Computed values

## a-Al₂O₃ (7.2 OH/nm²), MoCl5 adsorbed on a full inhibitor layer of (dimethylamino)dimethyl(3,3,3-trifluoropropyl)silane (bound by SiMe2(C2H4CF3)(NMe2) + H* → SiC5H10F3* + C2H7N; 1.8 per nm²), less one molecule per cell,, 1.11 nm² supercell
r²SCAN+rVV10 results
remark: one patch of a glass that a learned potential made; the slab has a lower form
minimum interatomic distance between Cl of the adsorbed molecule and H of the substrate surface: 2.30 Å
minimum interatomic distance between Mo of the adsorbed molecule and O of the substrate surface: 2.06 Å
z(Mo, precursor) − z(top heavy atom, undisturbed layer): -1.5 Å
Bader charge of the adsorbate: -0.21 e

## amorphous HfO2 with 6.7 OH per nm², MoCl5 adsorbed on a full inhibitor layer of acetylacetone (enol) (bound by Hacac + OH* → C5H7O2* + H2O; 3.3 per nm²), 1.19 nm² cell
r²SCAN+rVV10 results
remark: an electron may have moved between the precursor and the surface; one patch of a glass that a learned potential made; the adsorbed precursor is ionized, so this holds only at about one per cell
minimum interatomic distance between Cl of the adsorbed molecule and H of the substrate surface: 2.39 Å
z(Mo, precursor) − z(top heavy atom, undisturbed layer): 1.5 Å
Bader charge of the adsorbate: -0.45 e